| Crystal | Symmetry | Case | Functional | Remark | Result |
|---|---|---|---|---|---|
| RuWCN | P-6m2 | - | PBE+SOC | - | mean density of states in a window of roughly ±0.2 eV centred on EF 0.668 states/eV per atom |
| IrRhCu6 | P-6m2, No. 187 | +0.8% biaxial strain in the (0001) plane | DFT-PBEsol | - | mean density of states in a window of roughly ±0.2 eV centred on EF 0.904 states/eV per atom; average in-plane stress (tensile positive) 2.856 GPa |
| Sn4C3Ge | Amm2, No. 38 | - | SCAN | - | mean density of states in a window of roughly ±0.2 eV centred on EF 0.079 states/eV per atom |
| NaCl-type NdS | - | +1.2% uniaxial strain along [001] | SCAN | - | mean density of states in a window of roughly ±0.2 eV centred on EF 1.159 states/eV per atom; mean carrier speed at the Fermi energy 2.433 10⁵ m/s; spin polarization P close to the Fermi level 73.14 %; largest single-site spin moment (m_max) 2.930 Bohr magnetons |
| AuGaSe2 | P3m1 | - | DFT-PBE | - | mean density of states in a window of roughly ±0.2 eV centred on EF 0.294 states/eV per atom; mean carrier speed at the Fermi energy 3.355 10⁵ m/s |
| ordered W0.5Mo0.5Co3 | P-6m2, No. 187 | - | DFT (r2SCAN) | - | mean density of states in a window of roughly ±0.2 eV centred on EF 0.657 states/eV per atom; spin polarization P close to the Fermi level 18.07 %; largest single-site spin moment (m_max) 0.675 Bohr magnetons |
| HfTi2Si2 | I4/mmm | -1.2% biaxial strain in the (110) plane | DFT-PBEsol | - | mean density of states in a window of roughly ±0.2 eV centred on EF 0.679 states/eV per atom |
| B3AlN2As2 | P3m1 | - | DFT (r2SCAN) | - | mean density of states in a window of roughly ±0.2 eV centred on EF 0.026 states/eV per atom |
| InBPAs | P3m1 | - | DFT-PBEsol | - | mean density of states in a window of roughly ±0.2 eV centred on EF 0.083 states/eV per atom |
| ordered Nb0.5Ta0.5Mo | Fm-3m, No. 225 | -3% biaxial strain in the (001) plane | optB86b-vdW | - | mean density of states in a window of roughly ±0.2 eV centred on EF 0.563 states/eV per atom |
| NbWO4 | Cmmm, No. 65 | at 2 GPa | DFT-PBE | - | mean density of states in a window of roughly ±0.2 eV centred on EF 0.489 states/eV per atom |
| PbHgSe2 | P-6m2, No. 187 | - | DFT (r2SCAN) | - | mean density of states in a window of roughly ±0.2 eV centred on EF 0.133 states/eV per atom |
| SnSi2 | P6/mmm | - | DFT (LDA) | doubtful: it relaxed to a cell whose proportions differ from the given one's by over 8% | mean density of states in a window of roughly ±0.2 eV centred on EF 0.547 states/eV per atom; mean carrier speed at the Fermi energy 10.99 10⁵ m/s; relative energy E_rel (reference: I41/amd structure) 164.5 meV/atom |
| C15 ZrV2 | Fd-3m, No. 227 | - | DFT-PBE | - | mean density of states in a window of roughly ±0.2 eV centred on EF 1.854 states/eV per atom |
| MoSeTe | - | freestanding sheet, +3% biaxial strain in its plane | WC | doubtful | mean density of states in a window of roughly ±0.2 eV centred on EF 0.246 states/eV per atom |
| As2OTe2 | P4/nmm, No. 129 | - | PBE+D3 | doubtful | mean density of states in a window of roughly ±0.2 eV centred on EF 0.146 states/eV per atom |